Simulation summary

the gas-phase dissociative electron attachment e⁻ + Mo(CO)2 → Mo(CO)⁻ + CO by ωB97M-V//ωB97X-D3(BJ) (remark: not checked against measurements; a ground state's spin is unsure; spin-contaminated) -> 0 K thermochemical threshold energy 0.72 eV
amorphous 4:1:1 indium-gallium-zinc oxide, In atom (bonded to 6 O; to 5 O without the defect; 3.69 Å from the defect) at interstitial H (charge +1; as a hydroxyl; nearest metals In at 2.6 Å, In at 2.6 Å, In at 2.7 Å, In at 3.2 Å and In at 3.5 Å) by LAK on r2SCAN geometries (remark: such values missed their lab check, which had only other elements; a learned potential made the glass; the structure isn't a minimum in HSE06) -> QCC C_Q for In-115 -235 MHz
c-boron nitride, C substituting for N (C_N), lowest-energy configuration for each charge state by DFT-r2SCAN (remark: not checked against measurements) -> (0/−) charge transition level above the VBM 0.57 eV, pressure derivative of the (0/-1) level position above the valence-band maximum 0 meV/GPa, d(EC − ET)/dp, 0/-1 level 3 meV/GPa
Mo on Ti's site in amorphous TiB2, mean over sites by PBEsol on r2SCAN geometries (remark: not checked against measurements; a learned potential made the glass; sites were chosen for an easy hop of the host's atom) -> vacancy-mediated migration barrier into an adjacent Ti vacancy 2.43 eV